cubic HfSe in F4̄3m, cubic by DFT (PBEsol) → enthalpy of formation -0.34 eV/atom
ullmannite-type IrSbSe in P2₁3, cubic by r2SCAN meta-GGA → average high-frequency dielectric constant 15.90, mean long-wavelength refractive index 3.988, birefringence Δn (n_e − n_o) 0.000